Sr2ScSbO6 in C2/m; r²SCAN+D3(BJ); calculated maximum bandgap in the neighbourhood of the Fermi energy: 4.526 eV; calculated energy gap between occupied and unoccupied states: 4.526 eV